Simulation summary

Formula & System & Theory & Remark & Result \\
\hline
gaseous SbFBr & name: bromofluoroantimony & r²SCAN-D4//ωB97X-D3(BJ) & not checked against measurements; a ground state's spin is unsure & adiabatic electron affinity (AEA) 1.57 eV; negative-ion vertical detachment energy 1.65 eV \\
gaseous Si(OMe)(OEt) & name: ethoxo(methoxo)silicon & CCSD(T)//ωB97X-D3(BJ) & not checked against measurements; more diffuse functions might bind the anion more; the ion is at best metastable & adiabatic electron affinity (AEA) -0.22 eV; negative-ion vertical detachment energy 0.11 eV \\
gaseous GaMe(hfac) & name: (hexafluoroacetylacetonato)(methyl)gallium & B2GP-PLYP-D3(BJ)//ωB97X-D3(BJ) & not checked against measurements; a ground state's spin is unsure & adiabatic electron affinity (AEA) 1.58 eV; negative-ion vertical detachment energy 2.80 eV \\
gaseous NbMe2 & name: dimethylniobium & r²SCAN-D4//ωB97X-D3(BJ) & not checked against measurements; a ground state's spin is unsure & adiabatic electron affinity (AEA) 0.70 eV; negative-ion vertical detachment energy 0.87 eV \\
gaseous C4H3N2 (SMILES [c]1ccnnc1) & - & ωB97M-V//ωB97X-D3(BJ) & not checked against measurements & adiabatic electron affinity (AEA) 1.92 eV \\
gaseous OAc & name: the neutral radical of the acetato ligand & CCSD(T)//ωB97X-D3(BJ) & - & adiabatic electron affinity (AEA) 3.25 eV \\
gaseous Al(allyl)Me2 & name: (allyl)dimethylaluminium & ωB97M-V//ωB97X-D3(BJ) & not checked against measurements; the ion is at best metastable & adiabatic electron affinity (AEA) -0.07 eV; negative-ion vertical detachment energy 0.90 eV \\
gaseous TeCl2 & name: tellurium dichloride & CCSD(T)//ωB97X-D3(BJ) & - & adiabatic electron affinity (AEA) 2.62 eV \\
gaseous ZnMe(SiH3) & name: methyl(silyl)zinc & B2GP-PLYP-D3(BJ)//ωB97X-D3(BJ) & not checked against measurements; the ion is at best metastable & adiabatic electron affinity (AEA) -0.13 eV; negative-ion vertical detachment energy 0.51 eV \\
gaseous NbI & name: niobium monoiodide & ωB97M-V//ωB97X-D3(BJ) & not checked against measurements; a ground state's spin is unsure & adiabatic electron affinity (AEA) 1.26 eV \\
gaseous Ru(CO)2(thf) & name: dicarbonyl(tetrahydrofuran)ruthenium & ωB97M-V//ωB97X-D3(BJ) & not checked against measurements & adiabatic electron affinity (AEA) 0.43 eV \\
gaseous SiCp & name: (cyclopentadienyl)silicon & PBE0-D3(BJ)//ωB97X-D3(BJ) & not checked against measurements; a ground state's spin is unsure & adiabatic electron affinity including structural rearrangement of the anion 0.60 eV; VDE (rearranged anion) 1.39 eV \\
gaseous Ti(NH2)3 & name: triamidotitanium & PBE0-D3(BJ)//ωB97X-D3(BJ) & not checked against measurements; a ground state's spin is unsure; more diffuse functions might bind the anion more; the ion is at best metastable & adiabatic electron affinity (AEA) -0.21 eV; negative-ion vertical detachment energy 0.14 eV \\
gaseous Zn(allyl)Me & name: (allyl)(methyl)zinc & ωB97M-V//ωB97X-D3(BJ) & not checked against measurements; the ion is at best metastable & adiabatic electron affinity (AEA) -0.29 eV; negative-ion vertical detachment energy 0.35 eV \\
gaseous CH3CH2CH(CH3)N & - & ωB97M-V//ωB97X-D3(BJ) & not checked against measurements & adiabatic electron affinity (AEA) 0.33 eV \\
gaseous ZrCl(OMe)3 & name: chlorotrimethoxozirconium & B2GP-PLYP-D3(BJ)//ωB97X-D3(BJ) & not checked against measurements; the ion is at best metastable; a dipole-bound anion wouldn't show in this basis & adiabatic electron affinity (AEA) -0.13 eV \\